{"compound": "Al5PdY", "space_group": "P4/mmm", "method": "MACE-MPA-0 (machine-learned potential)", "single-crystal elastic constant C44 [GPa]": 69.72, "isotropic Poisson ratio (VRH)": 0.204, "longitudinal sound speed in the polycrystalline material [km/s]": 6.505, "polycrystalline transverse sound velocity [km/s]": 3.966, "Debye temperature (elastic) [K]": 494.2}
{"compound": "CoRh7", "space_group": "Fm-3m", "method": "PBEsol", "remark": "not the ground state", "single-crystal elastic constant C44 [GPa]": 205.9, "largest local magnetic moment (spin contribution) [μ_B]": 1.915, "isotropic Poisson ratio (VRH)": 0.255, "longitudinal sound speed in the polycrystalline material [km/s]": 6.376, "polycrystalline transverse sound velocity [km/s]": 3.659, "Debye temperature (elastic) [K]": 511.6}